{"compound": "tetragonal calcium yttrium ruthenium silicide (CaYRu4Si4)", "space_group": "P4/mmm", "method": "isotropic Eliashberg theory in PBEsol", "isotropic Migdal–Eliashberg critical temperature [K]": 0.0}
{"compound": "monoclinic Pb2OS", "space_group": "P2_1/m", "method": "hybrid DFT (HSE06)", "computed energy band gap [eV]": 1.58}
{"compound": "trigonal CuAl2Se3Br2", "space_group": "P-3m1", "method": "the learned potential PET-MAD, at its own relaxed structure and not DFT's", "MLIP-relaxed volume [Å3/atom]": 26.71, "formation energy from a machine learning potential at its own optimized geometries [eV atom⁻¹]": -0.884, "ML-potential decomposition energy (negative if stable, all structures relaxed with the same potential) [meV/atom]": 30}
{"compound": "BaHfSeS2", "space_group": "Pnma", "method": "DFT (r2SCAN)", "larger of the average electron and hole effective masses [m_0]": 1.14}